AlTi₂N [P6₃/mmc, No. 194], chlorine trapped by the titanium vacancy, Cl with 3 Ti neighbors, one Al vacates its site to form the antisite Al_Ti | r²SCAN+rVV10 on rescaled r²SCAN geometries (remark: not checked against measurements) | binding energy of interstitial chlorine to the vacancy excluding ZPE (positive for attraction) 2.65 eV | trapping energy of interstitial chlorine at the vacancy (positive if trapping is favourable, including r2SCAN zero-point energy) 2.66 eV
AlTi [P4/mmm, No. 123], chlorine trapped by the aluminum vacancy, 4 Ti and 4 Al around the chlorine atom | r2SCAN (remark: not checked against measurements; run without spin, though r2SCAN would give the crystal moments) | binding energy of interstitial chlorine to the vacancy excluding ZPE (positive for attraction) 3.45 eV | binding energy E_b between the vacancy and the Cl interstitial (zero-point vibrations included, positive if binding is favourable) 3.48 eV
HfB₂ [P6/mmm, No. 191], chlorine trapped by the hafnium vacancy, 4 B and 2 Hf around the chlorine atom | r2SCAN (remark: not checked against measurements) | binding energy of interstitial chlorine to the vacancy excluding ZPE (positive for attraction) 7.57 eV | binding energy E_b between the vacancy and the Cl interstitial (zero-point vibrations included, positive if binding is favourable) 7.62 eV